Calculated properties

| compound | space group | system | method | remark | result |
|---|---|---|---|---|---|
| rearranged NH2/NH-functionalized a-Si3N4 surface | - | one impact of a neutral 50 eV Ar atom, incidence angle 55° to the normal, impact parameters 1.34 Å (H, 2.4 Å below the top) and 1.36 Å (N, 3.0 Å below the top), 0 K | PBEsol molecular dynamics | not checked against measurements; one trajectory, not a mean; a learned potential made the glass | number of unrestored bonds in the slab between the remaining atoms, after relaxing 1; N_new, new bonds in the slab between remaining atoms after relaxing 1 |
| exchange reaction WF6(g) + GeH4(g) → WHF5(g) + GeH3F(g) | - | - | CCSD(T)//ωB97X-D3(BJ) | not checked against measurements; its basis overbinds saddles with such heavy atoms, so the barrier is probably too low | enthalpy of activation at 298 K (singlet pathway, from separated reactants) 137.5 kJ mol⁻¹ |
| α-cristobalite SiO2(101) slab bearing 4.9 single silanols (≡Si-OH) per square nanometer of surface | - | band of the umbrella of CH3 bonded to C (mixed with the bend of CH bonded to two C and Ru; C-C stretch of CH bonded to two C and Ru; 2 modes per cell) at the reacting site before the step O-Ru(EtCp)* + N2H4 → O-Ru(NHNH2)* + EtCpH (earlier: Ru(EtCp)(dmpd) binds at O-H and loses dmpd as Hdmpd; dmpd = 2,4-dimethylpentadienyl), lateral cell size 1.6 nm² | PBEsol | not checked against measurements; another conformer than in r2SCAN+rVV10; rough, from few k-points | in-plane IR intensity per cell (x + y) 8.8 km/mol |
| bare hexagonal La2O3(0001) | - | etch step HF(g) → F (on 1 La) + H (on 1 O) (HF splitting its H-F bond, starting over La and O), 1.20 nm² cell | r2SCAN+rVV10 | not checked against measurements | reaction energy from separated reactants to product -1.43 eV |
| InGaZnO4 | P2/m | substitutional technetium on the gallium site, Ga and Zn ordered in rows, charge 0, spin 2, about Cs symmetry, nucleus: O with 1 Ga at 1.84 Å, 1 Zn at 1.99 Å and 1 Tc at 2.03 Å, 2.03 Å from the atom with the most spin, mean of 2 alike | DD-PBE0 on HSE06 geometries | - | isotropic hyperfine interaction with the oxygen-17 nucleus -9.23 MHz; electron–nuclear dipolar coupling constant T for ¹⁷O (A∥ = A_iso + 2T) 1.12 MHz; ¹⁷O quadrupole coupling constant 4.01 MHz; local spin population from Voronoi analysis 0.148 electrons |
| amorphous In-Ga-Zn oxide (In:Ga:Zn = 1:4:1) | - | Ga atom (neighbours O at 1.87, 1.87, 1.89, 2.00 and 2.26 Å; nearest metal Ga at 3.09 Å; 4.48 Å from the defect) at an O vacancy with one H 2.3 Å away (charge 0; as H on metal; the missing O was bonded to 1 In and 2 Ga; the metals nearest to the vacant site are Ga at 1.7 Å, Ga at 2.0 Å, In at 2.2 Å, Zn at 3.1 Å and Ga at 3.2 Å) | LAK on r2SCAN geometries | a learned potential made the glass; this form is never the stable one in HSE06 | s-channel spin population in the atom's projector augmented-wave sphere 0.004 electrons; p component of the local spin magnetization in the PAW sphere 0.002 electrons; d spin density integrated over the atom's PAW sphere 0.001 electrons |
| reaction TiCpCl3* → Ti(cyclo[CCHCHCHCH])Cl3* + H* on Si-terminated C54-TiSi2(111) precovered with 3.3 (Cp) per nm² | - | simulation cell of 1.82 nm² in the surface plane | harmonic transition-state theory on r2SCAN+rVV10//rev-vdW-DF2 | the same calculation in rev-vdW-DF2 missed its lab check on clean surfaces' barriers; a lower path may have been missed; may be too fast, as any rise to the separated fragments isn't counted | log10(kf/s⁻¹) at 200 °C -5.5; log10(kf/s⁻¹) at 300 °C -2.5; log10(kf/s⁻¹) at 400 °C -0.4; log10 of the probability of reaction per impinging gas molecule at 300 °C, provided the layer does not block it -14.4 |
| bixbyite In2O3 | - | gallium-gallium pair (Ga_In–Ga_In), net charge +1, electron spin 1/2, host In sites with 6 bonds to O averaging 2.18 Å and 6 averaging 2.19 Å, symmetry close to C1 | DD-PBE0 on HSE06 geometries | - | sum of Ga atomic spin populations -0.01 electrons; sum of In atomic spin populations -0.02 electrons; sum of O atomic spin populations 1.03 electrons |
| hydroxylated monoclinic HfO2(-111), with 2.3 terminal OH and 2.3 bridging OH per nm² | - | reaction O-ZrCl3* + H2O → O-ZrCl2(OH)* + HCl (co-reactant's ligand exchange; following O-H* + ZrCl4 → O-ZrCl3* + HCl; the grafted Zr is bonded to two O and one OH of the surface), periodic cell with a 1.31 nm² cross section | r2SCAN+rVV10 | - | pre-reaction HOMO level of the slab relative to E_vac -7.78 eV; vacuum-referenced LUMO level of the slab prior to the reaction -3.04 eV; highest occupied level of the slab relative to the vacuum level after the reaction and removal of any gaseous product -7.08 eV; slab LUMO energy relative to vacuum after the reaction step (any gaseous product removed) -2.30 eV |
| 3C-CSi | F-43m | ruthenium dopant on a silicon site (Ru_Si), total magnetization (μB): 1 for q = +1, 0 for q = 0 | HISS + one-dimensional multiphonon theory with HSE06 coupling | from an extrapolated curve; other routes probably dominate; such values missed their lab check badly, and real capture can be far faster | direct nonradiative multiphonon hole capture cross section at T = 300 K, initial charge state 0 4.6e-24 cm² |
| hydrogenated amorphous silicon carbide (a-SiC:H, 42 at.% H, Si40C44H60 cell) | - | reaction Si-C + HBr → Si-Br + H-C of one molecule with one Si-C bond, representative site with a 1.88 Å Si–C bond, target Si bound to 4 C, leaving C bound to 2 H and 2 Si inclined at 107°, 108° and 111° to the bond, post-reaction | r2SCAN+rVV10 | the glass is a bond-switching model | Si(attacked)–C(leaving) distance 3.45 Å; distance between the attacked Si and the Br of the molecule 2.27 Å; internuclear distance r from the transferred H to the Br of the attacking molecule 2.73 Å; distance of the transferred hydrogen atom from the leaving carbon atom 1.08 Å |
| the reaction SiH3CH3* → CH3* + SiH3* on Si-terminated tetragonal MoSi2(112) precovered with 3.6 (Cp) per nm² | - | 1.65 nm² cell | RPBE//rev-vdW-DF2 | the barrier may be too high, as the path starts above the reactants' lowest state; the layer rearranges into a higher form than its reference, and a lower one may exist; the search may have missed a lower arrangement of the layer; the reactant is unbound in this method, so this means little | reaction barrier measured from the adsorbed reactant 3.14 eV |
| bare TiN (100) substrate | - | N atom (in C4H10N; bonded to H and C, and to Ti of the surface) of the adsorbed product of the step SiH2(NHtBu)2 → SiH2(NHtBu)* + NHtBu*, adsorption density 0.86 nm⁻² | r2SCAN+rVV10 | the program warned about the relaxation's electronic state; the product may have lower forms | N–H bond length 1.02 Å; N–C bond length 1.46 Å; N–Ti bond length to the surface 1.97 Å; height z (z = 0 at the top heavy atom of the adsorbate-free surface) 2.1 Å |
| CHf | Fm-3m | tungsten diffusion via vacancies, Hf-site substitutional–vacancy pair, vacancy also on the Hf site | PBEsol on r2SCAN geometries | the same calculation in r2SCAN missed its lab check; a lower path may be missing | activation energy of diffusion at a fixed vacancy concentration 5.52 eV |
| an O dangling bond (backed by two Hf) near the interface of amorphous HfO2 on monolayer WS2 | - | 1.5 Å into the amorphous HfO2 from interface 2, total charge 0, reaction: O-H → bare O + H on a nearby anion | HISS + transition-state theory with a kT/h prefactor | one path at one site in one model; not checked against measurements | log10 of the forward rate constant (s⁻¹) from the ZPE-corrected barrier at 125 °C 7.4; log10 of the forward rate constant (s⁻¹) from the ZPE-corrected barrier at 400 °C 9.9 |
| regular Hf–O bond near the HfSiO4/Si(001) interface | - | 1.4 Å into the amorphous HfSiO4 from interface 1, the upper (001) face of Si against HfSiO4, total charge 0, reaction: Hf-O + H2 → Hf-H + H-O | r2SCAN + harmonic transition-state theory | one path at one site in one model; only H's modes are counted; no tunnelling; not checked against measurements | H/D KIE for the forward step at 125 °C 0.8; H/D KIE for the forward step at 400 °C 1.3; KIE (kH/kD) of the reverse reaction at 125 °C 1.2; KIE (kH/kD) of the reverse reaction at 400 °C 1.3 |